Simulation summary

## GaAs in F-43m, Ga vacancy at the Ga core of the Frank partial of vacancy type, Burgers vector 1/3⟨111⟩, line along ⟨110⟩, fault plane (111), lowest core structure found, one defect per 16.0 Å of line
HSE06 on r2SCAN geometries results
remark: not checked against measurements; includes the potential of a charged line, which depends on the cell
core-site defect level (+1/-1) above bulk Ev: 0.42 eV

## MoOCl4 on the (110) surface of molybdenum precovered with 14.3 aluminum atoms per nm², supercell area of 1.12 nm²
rev-vdW-DF2 results
remark: it may split as it lands
shortest Mo–Al bond length between adsorbate and surface: 2.60 Å
shortest Cl–Al bond length between adsorbate and surface: 2.32 Å
shortest O–Al bond length between adsorbate and surface: 1.88 Å
longest Mo–Cl bond in the adsorbed species: 2.57 Å
r(Mo–O) within the adsorbate: 1.99 Å

## (La, V) co-doped monoclinic HfO2 (P21/c) with 6.25% La and 6.25% V on the cation sites, relaxed lattice parameters and positions (zero stress), one Hf28La2V2O64 SQS, no configurational averaging
LDA results
remark: not checked against measurements
average high-frequency dielectric constant ε∞: 5.28

## AlN, P_Al, net spin moment: 1 μB for charge +1, 0 μB for charge 0, metastable defect configuration for charge +1
DD-r2SCAN results
remark: one charge is never the lowest (negative U); such values missed their lab check
Franck–Condon shift dFC in charge state +1, from the geometry of charge state 0: 1.50 eV
Huang-Rhys parameter for charge state +1, from the relaxed geometry of charge state 0: 32
effective vibrational energy ħΩ of the charge +1 state along the +1/0 configuration coordinate: 43 meV
Franck–Condon shift dFC in charge state 0, from the geometry of charge state +1: 1.84 eV
Huang-Rhys parameter for charge state 0, from the relaxed geometry of charge state +1: 29
effective vibrational energy ħΩ of the charge 0 state along the +1/0 configuration coordinate: 60 meV

## amorphous multicomponent oxide with In, Ga and Zn cations in a mole ratio of 3:1:1, nearest metal to an H on metal at an O vacancy holding one H (charge +1)
LAK on r2SCAN geometries results
remark: such values missed their lab check; a learned potential made the glass
absolute ⁶⁷Zn C_Q (mean of 6 sites where that metal is Zn): 19.2 MHz
min abs(C_Q) of ⁶⁷Zn over 6 sites where the atom is Zn: 9.0 MHz
maximum magnitude of the ⁶⁷Zn quadrupolar coupling constant C_Q over 6 sites where that atom is Zn: 31.8 MHz
1σ width of the distribution of zinc-67 quadrupolar coupling (C_Q) magnitudes over 6 Zn sites: 8.1 MHz

## fluorinated (111) surface of bixbyite In2O3 (10.1 F per nm²), etch step *InF4 + *O + HF(g) + H2O(g) → *InF4-F + *O-H + H2O(g) (HF splitting its H-F bond over InF4 and O, with H2O as the proton's relay), cell area 1.78 nm²
r2SCAN+rVV10 results
remark: other bonds change too; the surface has many forms, and lower ones may exist
In-F distance at the transition state (a bond that the reaction forms): 2.01 Å
transition-state O-H distance, shorter of the two bonds made: 1.01 Å
O-H distance at the TS (longer of the two bonds formed): 1.21 Å
scissile F–H bond length in the transition structure: 1.56 Å
scissile O–H bond length in the transition structure: 1.23 Å
transition-state imaginary frequency ν‡ (lower limit): 502 cm⁻¹

## bare, unpassivated (-111) surface of the monoclinic polymorph of ZrO2, surface Zr atom (bonded to 6 O, and to O of the adsorbate; 0.8 Å below the adsorbate-free surface's top heavy atom) beside adsorbed atomic O, θ = 0.75 nm⁻²
r2SCAN ΔSCF on r2SCAN+rVV10 geometries results
remark: its lab check passed, but had no case like this; less sure for a transition metal in a compound
EB(Zr 3d5/2) − EB(substrate Zr 3d5/2): -0.11 eV
Zr 3d5/2 XPS shift due to initial-state effects, measured from the substrate's own peak: -0.25 eV
relaxation contribution to the Zr 3d5/2 chemical shift with respect to the substrate peak: 0.14 eV

## hexagonal Ti2AlN in P6_3/mmc, Sb_i
r²SCAN results
remark: not checked against measurements; it pushes an atom of Al off its site
Sb defect formation energy (reference: elemental bulk Sb): 2.20 eV

## wurtzite BeO, (V_O + H_i) complex, q = -3, point group C1
r²SCAN results
minimum H-Be bond distance at the defect in the 104-site cell with one k-point: 1.356 Å
net integrated spin magnetization: 0 Bohr magnetons

## GaN, (Mn_Ga + O_N) complex, charge 0, spin 5/2, about Cs symmetry, nucleus: Ga with 4 N at 1.92 to 1.96 Å, 3.17 Å from the atom with the most spin, mean of 2 alike
HSE results
remark: the isotropic part lacks core polarization
⁶⁹Ga A-tensor eigenvalue of least magnitude: 6.52 MHz
⁶⁹Ga principal hyperfine coupling constant (second largest in magnitude): 7.25 MHz
principal value of A(⁶⁹Ga) with the greatest magnitude: 8.81 MHz

## the reaction Ir(C2H4)2(Cp)* → Ir(C2H4)2* + (Cp)* on Ir(111) precovered with 5.0 O per nm², 1.61 nm² cell
harmonic transition-state theory on r2SCAN+rVV10//rev-vdW-DF2 results
remark: the same calculation in rev-vdW-DF2 missed its lab check on clean surfaces' barriers; any barrier to entering the layer is left out; the saddle is mainly another motion than the bond's breaking; may be too fast, as any rise to the separated fragments isn't counted
log10(sr) at 300 °C, with sr the reactive sticking coefficient without blocking by the layer: -2.3

## Ge(100)-2×1 covered by OH and H (one each per dimer), same-side OH arrangement along the dimer row, reaction O-H* + AlMe3 → O-AlMe2* + CH4 (first ligand exchange), 1.28 nm² supercell
ωB97M-V//r2SCAN+rVV10 results
remark: r2SCAN+rVV10 missed its lab check on barriers
activation barrier from the adsorbed state: 1.02 eV
saddle-point energy relative to the separated reactants: -0.51 eV
ΔE‡_rev (adsorbed products): 2.16 eV

## cubic ordered Mg0.25Zn0.75Se in P-43m, cubic, B incorporated on the Zn sublattice, ordered alloy
r2SCAN with HSE06 band edges results
remark: a charge may not be stable; the host's gap may be too narrow; this method missed its lab check
(-/+) defect level above the top of the valence band: 2.60 eV
(-/+) defect level below the bottom of the conduction band: 0.04 eV

## amorphous Ga-Zn oxide (Ga:Zn = 1:2), O atom (bonded to 1 Ga and 2 Zn; 2.42 Å from the defect) at interstitial H (charge +1; as a hydroxyl; nearest metals Zn at 2.4 Å, Zn at 2.5 Å, Zn at 2.6 Å, Zn at 3.2 Å and Zn at 3.2 Å)
r²SCAN results
remark: not checked against measurements; a learned potential made the glass; without the cell's charged background, about 0.2 eV higher per unit of positive charge; with the core hole its sign may differ
O 1s binding energy shift in the initial-state approximation, relative to the O mean in the pristine film: -0.46 eV
initial-state ΔBE(O 1s) vs. the same atom without the defect: 0.09 eV

## single Co adatom on the Cu(111) surface alloy with 25 at.% Au in the outermost layer
r2SCAN+rVV10 results
remark: not checked against measurements; the added element's arrangement is assumed
hopping barrier along the easiest diffusion direction: 0.294 eV

## Si–N bond cleavage by aqueous HF2⁻ in the silicon nitride cluster model Si(OH)3-NH2, 4 extra explicit H2O, [etchant] = 1 M, associative pathway
ωB97M-V/SMD//B3LYP-D4 results
remark: this method missed its lab check; the change with temperature is unreliable; ωB97M-V's Si-N barriers are far below those from measured etch rates
Gibbs free energy barrier at 80 °C (largest rise from the reactants or any preceding minimum): 34.8 kJ/mol
log10 of the reaction rate per bond in 1/s from the Eyring equation at 80 °C with 1 M etchant: 7.7

## Ni(C2H4)Cl_ads on nickel (111)
rev-vdW-DF2 results
adsorbate net charge from Bader charge analysis: -0.25 e
work function change upon adsorption at one adsorbate per 0.85 nm²: -0.62 eV
highest harmonic wavenumber of the adsorbate: 3105 cm⁻¹

## rearranged form of amorphous HfO2 with F, then modified (O replaced by 2 F: 3.3 per nm²), recoil ejection of HfF from the surface, outward-normal kick to the whole HfF group, 1 Hf-O and 5 Hf-F bonds to the surface, Hf 2.21 Å below the highest atom, 1.19 nm² cell, 0 K
r2SCAN+rVV10 on r2SCAN geometries results
remark: not checked against measurements; a learned potential made the glass
neutral HfF removal energy at frozen geometry: 22.05 eV

## α-cristobalite SiO2(101) with a surface Cl concentration of 4.9 × 10¹⁴ atoms/cm², etch step (*O)3SiCl + HF(g) + NH3(g) → (*O)2SiClF + *OH + NH3(g) (HF breaking the Si-O back bond, with NH3 as the proton's relay), cell area 1.63 nm²
HSE06-D3(BJ)//r2SCAN+rVV10 results
remark: not checked against measurements; a better way to the gas may need less
energy required to desorb the volatile reaction product: 0.62 eV

## a-In-Ga-O (cation ratio In:Ga = 1:5), O atom (bonded to 3 Ga at 1.87 to 1.94 Å), no defects, quench #5
LAK on r2SCAN geometries results
remark: such values missed their lab check; a learned potential made the glass
NQCC C_Q for ¹⁷O: 6.25 MHz

## hexagonal Ti5Si3 in P6_3/mcm, Fe_Si
PBEsol on r2SCAN geometries results
Fe site moment, m(Fe): 0 Bohr magnetons

## tetragonal TiAlN2 in I4_1/amd, Sb diffusion via vacancies, ordered compound, not a random alloy, X_N–V_N pair (X = migrating atom)
optB86b-vdW on r2SCAN geometries results
remark: the same calculation in r2SCAN missed its lab check; diffusion in real samples may be far faster
diffusion activation energy at the equilibrium vacancy concentration, N2 reference: 6.43 eV

## sapphire (Al2O3), (Y_Al + Zr_Al) complex, charge -1, spin 1, about C1 symmetry, nucleus: Al with 6 O at 1.74 to 2.04 Å, 3.31 Å from the atom with the most spin
r2SCAN on HSE06 geometries results
remark: the isotropic part lacks core polarization
isotropic component of the aluminum-27 hyperfine interaction: 14.3 MHz
²⁷Al anisotropic hyperfine constant b (A∥ = a + 2b): 0.80 MHz

## ordered Hf0.5Zr0.5O2 in P2_1, Re_Zr, ordered alloy
G₀W₀@r2SCAN + r2SCAN relaxation energies results
remark: spin-orbit coupling matters here, and is left out; less sure for a partly filled d or f shell; the host's gap may be too narrow; not converged with the cell's size; not checked against measurements
(2+/3+) defect level above the top of the valence band: 1.56 eV